bismuth arsenide (BiAs) in F-43m by PET-MAD-S 1.6 (machine-learned potential) => ΔHf 0.35 eV atom⁻¹
CoNi2Cu2 in I4/mmm by DFT-PBEsol => ΔHf 0.10 eV atom⁻¹